NiPd4Pt8Al [No. 166] by r²SCAN → elastic shear modulus 67 GPa, E-modulus 184 GPa
ZnO by r2SCAN+rVV10 → magnetization M 0.00 μB per atom [observed: ZnO (P63mc): saturation moment per atom = 0.0045 μB (298 K, defect-induced, 480 nm sputtered oxygen-tuned film; thicker films diamagnetic, SQUID magnetometry)]